DFT (LDA) run on Hf4TiC5 (I4/m), Sc substituting for Ti, 1 in 4 finished: density of states within about 0.4 eV of the Fermi level = 0.167 states/eV per atom
HSE12 run on tetragonal Pt4CaSi2 (P42/mnm, No. 136) finished: density of states within about 0.4 eV of the Fermi level = 0.277 states/eV per atom
DFT-PBEsol run on orthorhombic AlPtIr2Mo12 (Pmm2, No. 25), H_i[0] defect, 32-atom cell finished: density of states within about 0.4 eV of the Fermi level = 0.834 states/eV per atom
DFT (LDA) run on monoclinic Ni3PdCo2Fe6 (P2/m, No. 10), Ru_Co defect, 1 in 4 finished: density of states within about 0.4 eV of the Fermi level = 1.267 states/eV per atom, spin polarisation near the Fermi level = 0.27 %, net spin moment of the cell = 35.09 μB, largest spin moment on one atom = 2.405 μB
DFT-PBEsol run on orthorhombic Au3Cu2Pd3 (Amm2, No. 38) finished: density of states within about 0.4 eV of the Fermi level = 0.549 states/eV per atom, energy of mixing from Pd3Cu5 and Pd3Au5 in the Cmmm structure = -7.027 meV/atom
r2SCAN+SOC run on tetragonal Zn5Zr4Sc (P4/mmm, No. 123), V_Zn[0] defect (site 3 of 3), 40-atom cell finished: density of states within about 0.4 eV of the Fermi level = 0.677 states/eV per atom
optB88-vdW run on hexagonal InV4C2Sb (P-6m2, No. 187), Zr_V defect (site 2 of 2), 1 in 16 finished: density of states within about 0.4 eV of the Fermi level = 0.760 states/eV per atom
HSEsol run on hexagonal InAu (P63/mmc, No. 194) finished: density of states within about 0.4 eV of the Fermi level = 0.339 states/eV per atom
DFT (r2SCAN) run on monoclinic Nb2Ta4W (Cm, No. 8) finished: density of states within about 0.4 eV of the Fermi level = 1.125 states/eV per atom, energy of mixing from WNb6 and WTa6 in the C2/m structure = -2.878 meV/atom
r2SCAN+D4 run on tetragonal BiCuBaAs (P4/nmm, No. 129), As_Cu[0] defect, 32-atom cell finished: density of states within about 0.4 eV of the Fermi level = 0.502 states/eV per atom
DFT-PBEsol run on trigonal NiCo7Ru4 (P3m1, No. 156), Cu_Ru defect (site 3 of 4), 25% Cu finished: density of states within about 0.4 eV of the Fermi level = 1.152 states/eV per atom, spin polarisation near the Fermi level = -17.35 %, net spin moment of the cell = 9.652 μB, largest spin moment on one atom = 1.726 μB
GAM run on tetragonal PtRhSr2N (P4/mmm, No. 123), P_N defect, 1 in 6 finished: density of states within about 0.4 eV of the Fermi level = 0.425 states/eV per atom
optB88-vdW run on tetragonal Al2Ir2Mn2VTa (P-4m2, No. 115), Ir_V[0] defect, 32-atom cell finished: density of states within about 0.4 eV of the Fermi level = 0.338 states/eV per atom
r2SCAN+D3(BJ) run on 1T-TiTe2, Zn_Ti defect, 1 in 9 finished: density of states within about 0.4 eV of the Fermi level = 0.433 states/eV per atom
r2SCAN+SOC run on Zr6Bi2As (P31m) finished: density of states within about 0.4 eV of the Fermi level = 0.763 states/eV per atom
hybrid DFT (HSE06) run on tetragonal GaCuY2 (P4/mmm, No. 123), Hg_Ga defect, 1 in 8 finished: density of states within about 0.4 eV of the Fermi level = 0.519 states/eV per atom
SCAN run on Hf5In3 (P63/mcm), neutral Hf interstitial, 32-atom cell finished: density of states within about 0.4 eV of the Fermi level = 0.858 states/eV per atom
hybrid DFT (HSE06) run on hexagonal MoW2Ta2N5 (P-6m2, No. 187) finished: density of states within about 0.4 eV of the Fermi level = 0.293 states/eV per atom
DFT-PBEsol run on Mg3Au2Zn (P4/mmm), Pt substituting for Au, 1 in 16 finished: density of states within about 0.4 eV of the Fermi level = 0.279 states/eV per atom
hybrid DFT (HSE06) run on trigonal TlRuTeO6 (P312, No. 149), V_O[0] defect, 27-atom cell finished: density of states within about 0.4 eV of the Fermi level = 0.124 states/eV per atom, spin polarisation near the Fermi level = -57.39 %, net spin moment of the cell = 5 μB, largest spin moment on one atom = 1.234 μB
DFT-PBEsol run on tetragonal AuRhZr (I4mm, No. 107) finished: density of states within about 0.4 eV of the Fermi level = 0.587 states/eV per atom
DFT-PBEsol run on tetragonal CuAg4 (I4/mmm, No. 139) finished: density of states within about 0.4 eV of the Fermi level = 0.256 states/eV per atom
rev-vdW-DF2 run on orthorhombic ZnLaGe (Cmcm, No. 63) finished: density of states within about 0.4 eV of the Fermi level = 0.604 states/eV per atom
DFT-PBEsol run on tetragonal In6Rh (P4/mmm, No. 123), Zn_In defect (site 1 of 3), 8.33% Zn finished: density of states within about 0.4 eV of the Fermi level = 0.397 states/eV per atom